DFT results

With BEEF-vdW on rescaled rev-vdW-DF2 geometries, we obtain for hydrogen outdiffusion at the titanium (0001) surface (hydrogen at 1.9 atoms per nm², moving from its lowest energy minimum at depths of 2.15 to 4.3 Å to its lowest at depths up to 2.15 Å) (remark: the same calculation in rev-vdW-DF2 missed its lab check; magnetic, but relaxed without spin) an overall classical barrier height (ZPE excluded) of 0.51 eV.
Calculations on the ligand transfer F* + SnCl4 → Cl* + SnFCl3, which hands Cl to a top Ga atom (originally bonded to 3 F and 2 O) on surface-fluorinated β-Ga₂O₃(010), 11.6 F nm⁻² (1.37 nm² slab cell) with HSE06-D3(BJ)//r²SCAN+rVV10 (remark: r2SCAN+rVV10 missed its lab check on barriers; a higher saddle may lie on the way; a lower path may exist; a more strongly bound state lies off this path; the barrier may be largely the molecule's release from another site; the surface is metastable, as it has a lower form) yield an Ea,overall (largest rise from any state to a later one, incl. desorption) of 1.37 eV.
With rev-vdW-DF2, we obtain for fluorine in-diffusion at the stepped Mo(321) surface (10.8 at./nm² of adsorbed F (6 per simulation cell), weakest-bound atom migrating from the shallower (≤ 2.15 Å) to the deeper (2.15–4.3 Å) subsurface region, most stable site in each, others as surface spectators) (remark: not checked against measurements) an overall classical barrier height (ZPE excluded) of 0.78 eV, a zero-point energy correction to the barrier of -0.01 eV and a preexponential factor A at 300 °C of 5.4e+12 s⁻¹.
Calculations on the etch step (*O)3SiCl + HF(g) + HF(g) → (*O)2SiClF + *OH + HF(g) (HF breaking the Si-O back bond, with a second HF as the proton's relay) on α-cristobalite SiO₂(101) surface with a coverage of 4.9 Cl/nm² (A_cell = 1.63 nm²) with HSE06-D3(BJ)//r²SCAN+rVV10 (remark: r2SCAN+rVV10 missed its lab check on barriers; a better way to the gas may need less) yield an effective activation energy Ea,eff (largest rise from any state to any subsequent state, desorption included) of 1.16 eV.
Calculations on fluorine outdiffusion at the rhodium (110) surface (F_sub → F_ads at 1.6 atoms nm⁻², minimum-energy sites, subsurface site taken within the first 2.15 Å) with rev-vdW-DF2 (remark: not checked against measurements; a host atom moved far off its site; the saddle leads to a state with a displaced host atom) yield an overall classical barrier height (ZPE excluded) of 0.48 eV, a zero-point energy correction to the barrier of -0.02 eV and a preexponential factor A at 300 °C of 5e+12 s⁻¹.
With RPBE//r²SCAN+rVV10, we obtain for the ligand transfer F* + SiCl4 → Cl* + SiFCl3, which hands Cl to the added Zr atom (originally bonded to 6 F; already with 2 Cl in place of as many F) on β-ZrF4(100) with one added ZrF4 unit (1.54 nm² cell) (remark: r2SCAN+rVV10 missed its lab check on barriers; the product has a lower form) an Ea,overall (largest rise from any state to a later one, incl. desorption) of 1.92 eV.
With rev-vdW-DF2//r²SCAN+rVV10, we obtain for the etch step *Zn + *OH + HI(g) → *Zn-I + H2O(g) (HI turning OH into H2O) on hydroxylated wurtzite ZnO(10-10), with 3.0 terminal OH, 3.0 bridging OH and 3.0 H2O per nm² (A_cell = 1.34 nm²) (remark: not checked against measurements; no saddle was found; the barrier from the intact adsorbed state is unknown) an effective activation energy Ea,eff (largest rise from any state to any subsequent state, desorption included) of 0.03 eV.
Calculations on inward migration of atomic boron at the (110) surface of tungsten (1.8 B/nm², most stable surface site → most stable subsurface site within the top 2.15 Å) with rev-vdW-DF2 (remark: not checked against measurements; a lower route may have been missed) yield an overall classical barrier height (ZPE excluded) of 2.59 eV, a zero-point energy correction to the barrier of -0.01 eV and a preexponential factor A at 300 °C of 6.1e+12 s⁻¹.